Simulation summary

BN (boron nitride) [P-6m2, no. 187] / PET-OMAD-S (machine-learned potential) (remark: doubtful: it includes the strain energy of another functional's geometry) / relative energy E_rel (reference: P63/mmc structure): -5.34 meV atom⁻¹